Computed values

When Ta6Cr7 [R-3m, No. 166] is calculated with r²SCAN, the states at the Fermi level per eV per atom of its element (Ta 5d) is 0.52 and the states at the Fermi level per eV per atom of its element (Cr 3d) is 0.89.